{"formula": "a-InGaZnO4 (cooling rate 270 K/ps)", "case": "Ga atom (bonded to 4 O at 1.83 to 1.90 Å), defect-free quenched configuration #5", "xc": "r2SCAN with semicore states", "remark": "such values missed their lab check; a learned potential made the glass", "⁷¹Ga QCC (C_Q) [MHz]": 23.4}